At the DFT-r2SCAN level, an In atom (bonded to 5 O; to 6 O without the defect; 2.35 Å from the defect) at an O vacancy (charge 0; the missing O was bonded to 2 In and 1 Ga; nearest metals In at 1.7 Å, In at 2.3 Å, Ga at 2.4 Å, Ga at 3.1 Å and Zn at 3.5 Å) in amorphous InGaZnO_x (In/Ga/Zn molar ratio 3/1/2) (remark: not checked against measurements; a learned potential made the glass; it may ionize in a larger cell; with the core hole its sign may differ) shows an initial-state In 1s binding-energy shift (relative to its element's mean in the defect-free film) of 0.36 eV and an initial-state In 1s binding-energy shift (relative to the same atom without the defect) of 0.26 eV.

According to rev-vdW-DF2 on r2SCAN+rVV10 geometries, one Pb atom on a freestanding ML h-BN membrane with a tetra-vacancy (N site and its three nearest-neighbour sites empty) (remark: not checked against measurements; leaving the opening costs more) has a barrier to pass through the sheet from where it lands of 0.12 eV.

At the transition-state theory on ωB97M-V//r2SCAN+rVV10 level, the reaction O-H* + AlMe3 → O-AlMe2* + CH4 (AlMe3 = trimethylaluminium) at a full inhibitor layer of acetic acid (bound by AcOH + OH* → C2H3O2* + H2O; 5.4 per nm²), less one molecule per cell, on amorphous Al2O3 with 7.2 OH/nm² (cell footprint 1.11 nm², gas pressure set to 10 Pa) (remark: not checked against measurements; one patch of a glass that a learned potential made; the reference layer relaxed to a lower form; the slab has a lower form; with estimated vibrations) shows a Arrhenius activation energy of desorption of the gaseous product (250 °C) of 0.03 eV and a log10 of the rate constant of desorption of the gaseous product in s⁻¹ (250 °C) of 12.8.

According to rev-vdW-DF2 on r2SCAN+rVV10 geometries, the reaction Si-C + HF → Si-F + H-C of one molecule with one Si-C bond in amorphous SiBCN (hydrogen content 8 at.%, cell composition Si28B24N54C8H10) (avg. over 3 typical bond sites) (remark: the same calculation in r2SCAN+rVV10 missed its lab check on reaction energies; the glass is a bond-switching model; this glass's gap and easiest reactions may be those of defects; many such bonds gave no path) has a reaction energy (from the free gas and the empty glass, negative if favourable) of -0.08 eV.

At the PBEsol ΔSCF on r2SCAN+rVV10 geometries level, a C atom (bonded to H and 2 C; one of 2 alike) of intact adsorbed aniline on uncovered (0001) face of ruthenium (at a coverage of 0.99/nm²) (remark: its lab check passed, but had no case like this) shows a core-level C 1s binding energy (from the Fermi level, calibrated to one measured line) of 284.74 eV.

At the ωB97X-D3(BJ) level, gaseous PbMe4⁻ (doublet, anion of: tetramethyllead) (remark: the ion is at best metastable) shows a zero-point energy of 3.725 eV.

According to DFT-PBEsol, silicon atoms randomly occupying molybdenum lattice sites in Mo5Si3 (I4/mcm) (concentration 10% on the molybdenum sublattice, 6.2 per 100 sites overall) has a root-mean-square displacement of the atoms from their lattice sites of 0.14 Å and a largest principal strain against the perfect crystal at equal volume (in any cell, uncertain by up to 2 points) of 0.5 %.

At the PBEsol ΔSCF on r2SCAN geometries level, Mo replacing Ge in argutite (GeO2) (charge +2, atom: O with 1 Mo at 1.85 Å and 2 Ge at 1.94 to 2.04 Å, 1.8 Å from the defect) (remark: such values missed their lab check; less sure, as charge may have moved towards the hole) shows a core-level O 1s binding-energy shift (relative to the perfect crystal) of 0.96 eV.

At the ωB97M-V//ωB97X-D3(BJ) level, the gas-phase dissociation RhCp(N2)⁺ → Rh(N2) + Cp⁺ (remark: not checked against measurements) shows a dissociation energy at 0 K of 4.87 eV.

At the r2SCAN + transition-state theory with r2SCAN vibrations level, LuSi (Cmcm) (0.2 at.% Si-rich) (remark: this method missed its lab check on diffusion in compounds; a lower path may exist) shows a Arrhenius activation energy at 300 °C of the net-transport (not tracer) diffusivity of Si (along a) of 2.13 eV, a log10 of the net-transport (not tracer) diffusivity of Si in cm²/s at 100 °C (along a) of -34.9, a log10 of the net-transport (not tracer) diffusivity of Si in cm²/s at 300 °C (along a) of -24.9, a log10 of the net-transport (not tracer) diffusivity of Si in cm²/s at 400 °C (along a) of -22.1, a prefactor of the net-transport (not tracer) diffusivity of Si (along a) of 6e-07 cm²/s and an activation volume of the net-transport (not tracer) diffusivity of Si (along a) of 1.18 atomic volumes.

At the DFT-PBEsol level, randomly placed Al vacancies in Al3Nb (I4/mmm) (D022 structure, 6.2 per 100 lattice sites, or 8% of the Al sites) shows a shortest distance from Nb to the nearest Nb of 2.59 Å, a shortest distance from Nb to the nearest Al of 2.59 Å and a shortest distance from Al to the nearest Al of 2.51 Å.

According to PBE0-D3(BJ)//ωB97X-D3(BJ), the gas-phase silylation SiH3N(CH3)2 + SiH2Cl2 → CH3N(CH3)SiH2SiHCl2 + H2 (remark: not checked against measurements) has an activation enthalpy at 298 K (from separated reactants, singlet path) of 189.9 kJ/mol.